Computed values

LiSe8 (P-1) by HSE06+D3(BJ) => heat of formation -0.06 eV atom⁻¹
MgPd3Ag2 (P-3m1) by DFT (PBEsol) => heat of formation -0.30 eV atom⁻¹
LuSeF (P4/nmm) by rev-vdW-DF2 => heat of formation -2.83 eV atom⁻¹
Rb2MgGeTe4 (I-42m) by r2SCAN meta-GGA => heat of formation -0.87 eV atom⁻¹
V3Cr7W2 (Immm) by BEEF-vdW => heat of formation -0.04 eV atom⁻¹
Zn4GaSn (Pmmm) by DFT (PBEsol) => heat of formation 0.10 eV atom⁻¹
Hf2ZrS2Se2Te2 (C2/m) by r2SCAN+D3(BJ) => heat of formation -1.47 eV atom⁻¹
TlSiP (R3m) by DFT-LDA (remark: doubtful: it includes the strain energy of another functional's geometry) => heat of formation 0.19 eV atom⁻¹
PdIn2 (P4/nmm) by vdW-DF-C09 (remark: doubtful: it includes the strain energy of another functional's geometry) => heat of formation -0.23 eV atom⁻¹
K2TlBiI4Br2 (P1) by PBEsol+D3(BJ) (remark: doubtful: it relaxed to a cell whose proportions differ from the given one's by over 8%) => heat of formation -1.39 eV atom⁻¹
Rb2ZrBr6 (Fm-3m) by r2SCAN+D3(BJ) => heat of formation -2.06 eV atom⁻¹
Sr2Pd (Fm-3m) by r2SCAN meta-GGA => heat of formation -0.43 eV atom⁻¹